When the aqueous equilibrium [Si(OH)4] + C3H4O4 ⇌ [Si(C3H3O4)(OH)3] + H2O (ligand, in any protonation state: malonate) is calculated with DLPNO-CCSD(T)/CBS//B3LYP-D4 plus ωB97M-V/SMD solvation with no outer waters (remark: not checked against measurements, and ωB97M-V/SMD's mean absolute error on binding constants is 8.1 log units), the log10(K$_{eq}$) at T = 25 °C is -4.1.
When [SiO$_2$(OH)$_2$]²⁻ + C$_4$H$_6$O$_5$ ⇌ [Si(C$_4$H$_3$O$_5$)(OH)$_3$]²⁻ + H$_2$O in water (ligand, in any protonation state: L-malate) is calculated with ωB97M-V/C-PCM//B3LYP-D4 with no outer waters (remark: not checked against measurements, and ωB97M-V/SMD's mean absolute error on binding constants is 8.1 log units), the log10(K$_{eq}$) at T = 25 °C is 30.4.
We ran r²SCAN-D4/SMD//B3LYP-D4 with no outer waters and a literature proton hydration energy on the aqueous equilibrium [GeCl(OH)3] + Cl⁻ + H⁺ ⇌ [GeCl2(OH)2(H2O)] (remark: not checked against measurements, and ωB97M-V/SMD's mean absolute error on binding constants is 8.1 log units) and found that its log10(K$_{eq}$) at T = 25 °C is 1.5.
We ran LC-ωPBE-D3(BJ)/SMD//B3LYP-D4 with no outer waters on the solution-phase exchange [SiO(OH)$_3$]⁻ + C$_7$H$_6$O$_3$ ⇄ [Si(C$_7$H$_4$O$_3$)(OH)$_3$]⁻ + H$_2$O (solvent: water) (ligand, in any protonation state: salicylate) (remark: not checked against measurements, and ωB97M-V/SMD's mean absolute error on binding constants is 8.1 log units) and found that its log10(K$_{eq}$) at T = 25 °C is 5.6.
When Cl⁻ substitution at [TiOCl$_2$(OH)$_2$]²⁻ in water (consuming H⁺ and giving [TiOCl$_3$(OH)]²⁻ + H$_2$O) is calculated with PBE0-D3(BJ)/SMD//B3LYP-D4 with no outer waters and a literature proton hydration energy (remark: not checked against measurements, and ωB97M-V/SMD's mean absolute error on binding constants is 8.1 log units), the log10(K$_{eq}$) at T = 25 °C is 11.9.
We ran PBE0-D3(BJ)/SMD//B3LYP-D4 with no outer waters on the aqueous-phase reaction [TiO(H$_2$O)$_5$]²⁺ + C$_2$H$_8$O$_7$P$_2$ → [Ti(C$_2$H$_7$O$_7$P$_2$)(OH)(H$_2$O)$_3$]²⁺ + 2 H$_2$O (ligand, in any protonation state: 1-hydroxyethane-1,1-diphosphonate) (remark: not checked against measurements, and ωB97M-V/SMD's mean absolute error on binding constants is 8.1 log units) and found that its log10(K$_{eq}$) at T = 25 °C is 5.7.
We ran ωB97M-V/SMD//B3LYP-D4 with 12 explicit outer waters plus a DLPNO-CCSD(T) correction found without them on [GeF$_3$(OH)$_3$]²⁻ + HF ⇌ [GeF$_4$(OH)$_2$]²⁻ + H$_2$O in water (remark: not checked against measurements, and ωB97M-V/SMD's mean absolute error on binding constants is 1.8 log units) and found that its log10(K$_{eq}$) at T = 25 °C is 5.5.
We ran DLPNO-CCSD(T)/CBS//B3LYP-D4 plus ωB97M-V/SMD solvation with no outer waters on the reaction [MoO$_2$(OH)$_2$(H$_2$O)] + C$_4$H$_6$O$_6$ ⇌ [MoO$_2$(C$_4$H$_5$O$_6$)(OH)(H$_2$O)] + H$_2$O in aqueous solution (ligand, in any protonation state: L-tartrate) (remark: not checked against measurements, and ωB97M-V/SMD's mean absolute error on binding constants is 8.1 log units) and found that its log10(K$_{eq}$) at T = 25 °C is 3.7.
When the aqueous equilibrium [Hf(OH)4(H2O)2] + CH4N2O ⇌ [Hf(CH4N2O)(OH)4(H2O)] + H2O (ligand, in any protonation state: urea) is calculated with LC-ωPBE-D3(BJ)/SMD//B3LYP-D4 with no outer waters (remark: not checked against measurements, and ωB97M-V/SMD's mean absolute error on binding constants is 8.1 log units), the log10(K$_{eq}$) at T = 25 °C is 1.9.
We ran r²SCAN-D4/SMD//B3LYP-D4 with no outer waters on the solution-phase exchange [SiO(OH)$_3$]⁻ + C$_2$H$_6$O$_2$ ⇄ [SiO(C$_2$H$_5$O$_2$)(OH)$_2$]⁻ + H$_2$O (solvent: water) (ligand, in any protonation state: ethylene glycol) (remark: not checked against measurements, and ωB97M-V/SMD's mean absolute error on binding constants is 8.1 log units) and found that its log10(K$_{eq}$) at T = 25 °C is 0.7.
When the reaction [SnF$_3$(OH)(H$_2$O)$_2$] + HF ⇌ [SnF$_4$(H$_2$O)$_2$] + H$_2$O in aqueous solution is calculated with r²SCAN-D4/SMD//B3LYP-D4 with no outer waters (remark: not checked against measurements, and ωB97M-V/SMD's mean absolute error on binding constants is 8.1 log units), the log10(K$_{eq}$) at T = 25 °C is 6.3.
We ran ωB97M-V/C-PCM//B3LYP-D4 with no outer waters on the reaction of [Ti(OH)$_4$(H$_2$O)$_2$] with C$_6$H$_5$NO$_2$ in water to give [Ti(C$_6$H$_4$NO$_2$)(OH)$_3$(H$_2$O)] and 2 H$_2$O (ligand, in any protonation state: picolinate) (remark: not checked against measurements, and ωB97M-V/SMD's mean absolute error on binding constants is 8.1 log units) and found that its log10(K$_{eq}$) at T = 25 °C is 12.6.